Q: What does HSE give for Al6 C5 (space group R-3c)?
A: The mean atomic volume is 14.4 Å³ per atom.

Task: estimate the r2SCAN+rVV10 result for H4 Pd1 Sr1 (space group C2/c).
Answer: mean atomic volume 11.9 Å³ per atom